Calculated properties

Formula; Space group; System; Method; Result
YBO2Se; Cmc21; +2.4% [010] uniaxial strain, lateral dimensions fixed; SG4; "ΔE vs. the undeformed cell 2.077 meV/atom; σ_uniaxial (tensile > 0) 1.634 GPa"
Cr4ZrSe8; P-3m1; -; SevenNet-l3i5 (machine-learned potential); heat of formation -0.70 eV atom⁻¹
wurtzite GeC; P63mc; -; DFT-r2SCAN; average volume per atom 11.9 Å³/atom
Cr2AlN; P63/mmc; -; PET-OMat-S (machine-learned potential); heat of formation -0.39 eV atom⁻¹